First-principles data

the gas-phase reaction ZrCl4 → ZrCl3 + Cl; r2SCAN-D4//PBE0-D3(BJ) (remark: not checked against measurements); heat of reaction, ΔH, at 298 K: 481.3 kJ/mol
reaction CF2Cl(g) + e⁻ → CF2(g) + Cl⁻(g); CCSD(T)//ωB97X-D3(BJ) (remark: not checked against measurements); thermochemical threshold E_th(0 K): -1.55 eV
Mo_Ni in NiSi(111) (Ni/Si-terminated, site depth 1.7 Å), b < a < c setting; r2SCAN+rVV10 on rescaled rev-vdW-DF2 geometries (remark: the same calculation in rev-vdW-DF2 missed its lab check on pure metals); substitution energy of Mo for Ni relative to solid Mo and ferromagnetic bulk Ni: 1.48 eV; segregation energy ΔE_seg referenced to a like site 4.0 Å beneath the surface (negative values favour this site): -0.04 eV
amorphous Ga2O3, Ga atom (bonded to 5 O at 1.86 to 2.02 Å), defect-free, quenched sample 1; r2SCAN meta-GGA (remark: such values missed their lab check; a learned potential made the glass); quadrupole interaction constant C_Q of the ⁷¹Ga nucleus: -9.0 MHz; electric-field-gradient (EFG) asymmetry η: 0.37